Calculated properties

1. orthorhombic ZrGeTe₄ (#36), (110)-oriented surface, film 3.8 angstroms in thickness: DFT (LDA) ionisation energy 5.2 eV
2. trigonal AuAlTe₂ (#156), (11-20)-oriented surface, film 4.4 angstroms in thickness: PET-OMat-S (machine-learned potential) surface energy per unit area 0.0 J/m^2